DFT results

r²SCAN run on Ru-site Ni at the commensurate RuAl(110)/TaN(0001) heterointerface, with TaN in the WC structure type and Ta-terminated, substitution at the most open Ru site, coverage one solute per 1.51 nm², 6 and 10 surface cells matched, relative rotation 24.7°, TaN strained 1.6% and -0.5% (remark: not checked against measurements; an idealized interface, with no sites tried inside the TaN) finished: segregation energy relative to a substitutional site in bulk RuAl (negative = favorable segregation) = 0.72 eV
r²SCAN run on W in place of Al at the Σ = 7 (321) symmetric tilt grain boundary (tilt axis [-111]) in CsCl-type RuAl, segregation site: most compressed Al, boundary area per solute atom = 1.00 nm² (remark: not checked against measurements) finished: segregation energy relative to a substitutional site in bulk RuAl (negative = favorable segregation) = 0.43 eV
r²SCAN run on Ti substituting for Ru at the coincidence interface of RuAl(110) with O-terminated α-quartz SiO2(0001), substituting on the most open Ru site, one solute atom per 1.26 nm², matched at 10:6 surface cells, rotated by 0°, SiO2 strained by 1.1% and -1% (remark: not checked against measurements; an idealized interface, with no sites tried inside the SiO2; the partner has distorted; may not be fully relaxed; the host has moments that may be an artifact; the interface was relaxed in a higher electronic state) finished: segregation energy relative to a substitutional site in bulk RuAl (negative = favorable segregation) = -1.55 eV
r²SCAN run on Co substituting for Ru at the RuAl(110)/Si-terminated 3C-SiC(111) coincidence interface, substitution at the most open Ru site, coverage one solute per 1.64 nm², 13 and 20 surface cells matched, relative rotation 16.1°, SiC strained 0.8% and -1.3% (remark: not checked against measurements; an idealized interface, with no sites tried inside the SiC) finished: segregation energy relative to a substitutional site in bulk RuAl (negative = favorable segregation) = 0.33 eV